DFT results

r²SCAN predicts that an O atom (neighbours Ga at 1.91 Å (which has 4 O), In at 2.21 Å (4 O), In at 2.33 Å (6 O), In at 2.42 Å (6 O); 1.95 Å from the defect) at an O vacancy (charge +2; the missing O was bonded to 3 In and 1 Zn; nearest metals In at 2.2 Å, Zn at 2.3 Å, In at 2.4 Å, In at 2.6 Å and Ga at 3.1 Å) in a-InGaZnO₄ (remark: such values missed their lab check; a learned potential made the glass; the sign means little, as η is near 1) has a nuclear quadrupole coupling constant C_Q of ¹⁷O of -1.53 MHz and a η (EFG) of 0.84.